| Formula | Symmetry | Functional | Result |
|---|---|---|---|
| MgAlGe | P4/nmm | r2SCAN+rVV10 | E_f -0.1 eV/atom |
| YNbO4 (yttrium niobate) | I4_1/amd, no. 141 | HSE06, of the electrons alone, at long wavelengths | n_max − n_min 0.134; refractive index 1.891 |
| BaThO3 (barium thorate) | Pnma, no. 62 | r2SCAN | ε(0) 23 |
| PPt5Zn | P4/mmm, no. 123 | r2SCAN | E_f -0.5 eV/atom |